Calculated properties

a freestanding ZrO2 membrane with (001) faces and 6 cation layers, derived from the monoclinic P21/c polymorph (p(2×1), clean surfaces, 1 Hf on Zr sites per 54 Å², dopants in the central layers) was studied in one-shot HSE06 on r²SCAN+rVV10 orbitals and geometries (remark: not checked against measurements), where its solution energy (taking up monoclinic HfO2 and giving off monoclinic ZrO2) equals 0.020 eV per Hf. Within LDA on r²SCAN+rVV10 geometries, an unsupported ultrathin film of rutile-phase GeO2 (P42/mnm) consisting of 6 cation planes parallel to (110) (bare 2×1 supercell of 36 Å² with 1 Hf substituting for Ge, dopants in cation layer 2 from the surface) (remark: not checked against measurements) is found to have a solution energy (taking up monoclinic HfO2 and giving off rutile GeO2) of 1.304 eV per Hf and a doping-induced change in the vacuum level difference (dopant-side surface minus opposite surface) of -0.06 eV.